Simulation summary

At the DFT (r2SCAN) level, tetragonal Na$_{2}$HgGeTe$_{4}$ (space group I-42m, #121) shows a magnetic moment per atom of 0.00 μB/atom.
According to DFT (r2SCAN), rhombohedral Sc$_{3}$TiN$_{4}$ (space group R-3m, #166) has a magnetic moment per atom of 0.00 μB/atom.
At the r2SCAN+rVV10 level, monoclinic Bi$_{2}$ScSe$_{4}$Cl (space group C2/m, #12) shows a magnetic moment per atom of 0.00 μB/atom.
According to DFT (r2SCAN), monoclinic Na$_{2}$Ti$_{3}$O$_{7}$ (space group P2$_{1}$/m, #11) has a magnetic moment per atom of 0.00 μB/atom.
According to r2SCAN+U, monoclinic RaCuCdF$_{7}$ (space group P2$_{1}$/c, #14) (remark: the magnetic order is undecided) has a magnetic moment per atom of 0.20 μB/atom.
At the r2SCAN+U level, orthorhombic PbCrO(BO$_{3}$) (space group Pnma, #62) shows a magnetic moment per atom of 0.00 μB/atom.
According to r2SCANh, BaV4O9 (space group P2/c) (remark: the magnetic order is undecided) has a magnetic moment per atom of 0.00 μB/atom.
At the r2SCAN+U+rVV10 level, hexagonal Cs$_{3}$Mo$_{2}$Br$_{9}$ (space group P6$_{3}$/mmc, #194) shows a magnetic moment per atom of 0.00 μB/atom.
At the DFT (r2SCAN) level, CsCl-type MnNi shows a magnetic moment per atom of 2.40 μB/atom.
According to hybrid DFT (HSE06), orthorhombic Cu$_{2}$ZnIn$_{2}$S$_{5}$ (space group C222$_{1}$, #20) has a magnetic moment per atom of 0.00 μB/atom.
At the DFT (r2SCAN) level, AgMg2GaS4 (space group I-42m) shows a magnetic moment per atom of 0.00 μB/atom.
According to r2SCAN+rVV10, TlTeS (space group P21) has a magnetic moment per atom of 0.00 μB/atom.
At the DFT (r2SCAN) level, Mn3Co4Ge6 (space group Cmm2) shows a magnetic moment per atom of 0.80 μB/atom.
At the r2SCAN0 level, takedaite (Ca$_{3}$(BO$_{3}$)$_{2}$) shows a magnetic moment per atom of 0.00 μB/atom.
According to r2SCAN-L, hexagonal Ca$_{2}$Cu$_{3}$Ga$_{6}$ (space group P-62m, #189) has a magnetic moment per atom of 0.00 μB/atom.
According to r2SCAN+rVV10, rhombohedral BaGa$_{2}$I$_{6}$ (space group R3, #146) has a magnetic moment per atom of 0.00 μB/atom.
At the HSE06+D3 level, monoclinic CuPt$_{2}$S$_{4}$ (space group P2/m, #10) shows a magnetic moment per atom of 0.00 μB/atom.
At the r2SCAN+U+rVV10 level, Cu2CoTeO6 (space group Ibca) (remark: the magnetic order is undecided) shows a magnetic moment per atom of 0.10 μB/atom.
At the r2SCAN+rVV10 level, cubic Ba$_{4}$GeAs$_{4}$ (space group P-43n, #218) shows a magnetic moment per atom of 0.00 μB/atom.
At the HSEsol level, monoclinic Cs$_{3}$P$_{2}$ (space group C2/c, #15) shows a magnetic moment per atom of 0.20 μB/atom.
According to DFT (r2SCAN), cubic PdAsSe (space group P2$_{1}$3, #198) has a magnetic moment per atom of 0.00 μB/atom.
According to DFT (r2SCAN), defect chalcopyrite HgGa2Te4 (space group I-4) has a magnetic moment per atom of 0.00 μB/atom.
According to DFT (r2SCAN), monoclinic ZnSnNb$_{2}$O$_{8}$ (space group C2/c, #15) has a magnetic moment per atom of 0.00 μB/atom.
According to r2SCAN+rVV10, rhombohedral NaInS$_{2}$ (space group R-3m, #166) has a magnetic moment per atom of 0.00 μB/atom.